Simulation summary

NiMnCo$_{2}$Fe$_{6}$ (#99), P4mm order with 14% unlike pairs by MEAM (force field) → total energy with respect to the P4mm configuration with 0% unlike-atom pairs 2.348 meV/atom